Compound; Symmetry; Case; Method; Result
Ag₃SbS₄; Pmn2₁; vacancy on the silver sublattice; the study of a defect (r2SCAN, against HSE06's band edges); defect's formation energy in mid-gap, under the growth that favours it 0.66 eV
SrPbS2; R-3m; -; DFT-r2SCAN; volume 27.3 Å³/atom